DFT results

transition-state theory on r2SCAN+rVV10 predicts that the reaction [C8H18O3P]* + Ru(tmm)(CO)3 → [C8H18O3P]Ru(tmm)(CO)2* + CO (Ru(tmm)(CO)3 = tricarbonyl(trimethylenemethane)ruthenium) at a full inhibitor layer of octylphosphonic acid (bound by OctPO3H2 → PC8H18O3* + ½ H2; 5.4 per nm²), less one molecule per cell, on bare Cu(111) (1.48 nm² cell, gas at 10 Pa) (remark: not checked against measurements; from a constrained structure, not a true saddle; its electronic state is in doubt; the reference layer relaxed to a lower form; with estimated vibrations) has an Arrhenius parameter Ea for the rate constant from the adsorbed state at 250 °C of 3.75 eV, a log₁₀ of the Arrhenius prefactor for the surface reaction starting from the adsorbed state, in s⁻¹, at 250 °C of 12.6, a lg(k/s⁻¹) for the reaction starting from the adsorbed state, 250 °C of -23.5 and a log10 of the reactive uptake coefficient at 250 °C of -38.6.
transition-state theory on optB88-vdW//r2SCAN+rVV10 gives the reaction [C6H6O3P]* + HfCl4 → Cl* + [C6H6O3P]HfCl3* at a full inhibitor layer of phenylphosphonic acid (bound by PhPO3H2 + OH* → PC6H5O3* + H* + H2O; 3.3 per nm²) on amorphous HfO2 with 6.7 OH per nm² (1.19 nm² cell, gas at 10 Pa) (remark: not checked against measurements; from a constrained structure, not a true saddle; one patch of a glass that a learned potential made; the top may be a constrained point on the way into the layer; the top of the way in, as none of the reaction's own was located; with estimated vibrations) an Arrhenius parameter Ea for the rate constant from the adsorbed state at 250 °C of 0.62 eV, a lg(k/s⁻¹) for the reaction starting from the adsorbed state, 250 °C of 7.5 and a log10 of the forward turnover frequency in s⁻¹ at 250 °C, neglecting the reverse reaction of 3.8.